DFT results

Task: estimate the r²SCAN result for D019 MoCo3.
Answer: near-Fermi-level density of states (DOS, window half-width ≈ 0.2 eV) 0.622 states/eV per atom, DOS spin polarization near EF 21.84 % and max. atomic spin moment ms 0.824 μ_B